First-principles data

r2SCAN+rVV10 predicts that ScInS3 (R-3) has a net spin moment of 0.0 μB/atom.

PBEsol gives V3CAs (Cmcm) a net spin moment of 0.0 μB/atom.

r2SCAN+rVV10 predicts that GaSbTe (Pnma) has a net spin moment of 0.0 μB/atom.

r2SCAN+rVV10 gives Zn4TlP3 (R-3m) a net spin moment of 0.0 μB/atom.

r2SCAN gives CoSn-type NiIn a net spin moment of 0.0 μB/atom.

r2SCAN gives ZnAlON (Pna21) a net spin moment of 0.0 μB/atom.

r2SCAN predicts that SrInBi (P4/nmm) has a net spin moment of 0.0 μB/atom.

r2SCAN+rVV10 predicts that Li3YIn4 (R-3m) has a net spin moment of 0.0 μB/atom.

r2SCAN+rVV10 predicts that SbSiSe (P-1) has a net spin moment of 0.0 μB/atom.

r2SCAN predicts that eta-Ti3NiAl2O has a net spin moment of 0.0 μB/atom.

r2SCAN gives manganotapiolite (manganese tantalate) a net spin moment of 0.0 μB/atom.

r2SCAN predicts that Ti3AuO (Pm-3m) has a net spin moment of 0.4 μB/atom.

r2SCAN gives Sr3Pd2Au3 (P-62m) a net spin moment of 0.0 μB/atom.

HSE06+D3 predicts that CdAl4As4Se (R3m) has a net spin moment of 0.0 μB/atom.

r2SCAN+rVV10 gives LiHf3Se6 (P-31m) a net spin moment of 0.0 μB/atom.

r2SCAN+D4 gives Si5Se6 (R-3m) a net spin moment of 0.0 μB/atom.

r2SCAN gives Ho3Cu2Ga4 (P3m1) (remark: 4f moments left out) a net spin moment of 0.0 μB/atom.

r2SCAN gives CdZn3S4 (P3m1) a net spin moment of 0.0 μB/atom.

r2SCAN gives Mn4Sb2O9 (P-3c1) a net spin moment of 0.0 μB/atom.

r2SCANh gives YTiSbO6 (P312) a net spin moment of 0.0 μB/atom.

HSE06 predicts that Cu2CdCl4 (I-42m) has a net spin moment of 0.0 μB/atom.

r2SCAN+rVV10 gives β-gallium selenide (P63/mmc) a net spin moment of 0.0 μB/atom.

r2SCAN gives CdIn4Sb4Se (R3m) a net spin moment of 0.0 μB/atom.

HSE06 gives MgCd3Se4 (P-43m) a net spin moment of 0.0 μB/atom.

r2SCAN+U gives Cs2V5O13 (I4mm) a net spin moment of 0.0 μB/atom.

r2SCAN+U predicts that ilmenite cadmium metastannate (R-3) has a net spin moment of 0.0 μB/atom.

r2SCAN predicts that ternary skutterudite Ge3Ir2Se3 has a net spin moment of 0.0 μB/atom.

r2SCAN+D4 predicts that tungsten sulfoselenide (P-3m1) has a net spin moment of 0.0 μB/atom.

r2SCAN predicts that CaGdAlO4 (Aem2) has a net spin moment of 0.0 μB/atom.

r2SCAN predicts that Sr3Ni2O6 (I4/mmm) has a net spin moment of 0.0 μB/atom.

r2SCAN predicts that Pt3Al (Pm-3m) has a net spin moment of 0.0 μB/atom.

r2SCAN gives La2RuAu (Amm2) a net spin moment of 0.0 μB/atom.